Crystal, Space group, Functional, Volume [A^3/atom]
tetragonal TiCdO2Se, P4/mmm, PET-OMat-S (machine-learned potential), 16